Simulation summary

[PBEsol] β-Si₃N₄(0001) with 6.0 NH₂/nm² and 6.0 NH/nm², band of the N-H stretch of weakly hydrogen-bonded NH bonded to two Si (mixed with the antisymmetric N-H stretch of NH2 bonded to Hf and Si; one mode per cell) at the reacting site after the step N-H* + Hf(NMe2)4 → N-Hf(NMe2)3* + HNMe2, 1.5 nm² cell (remark: the product may have lower forms): mean bond length ⟨r⟩ of the stretching bonds = 1.024 Å
[rev-vdW-DF2] hydroxylated α-cristobalite SiO₂(101) (single silanols, 4.9 OH/nm²), band of the antisymmetric N-C stretch of CH3 bonded to N (mixed with the rock of CH3 bonded to N; bend of OH bonded to Si; the lower in wavenumber of 2 such; one mode per cell) at the reacting site after the step O-H* + HfCp(NMe2)3 → O-Hf(C5H5)(NMe2)2* + HNMe2, 1.6 nm² cell (remark: the product may have lower forms): mean bond length ⟨r⟩ of the stretching bonds = 1.467 Å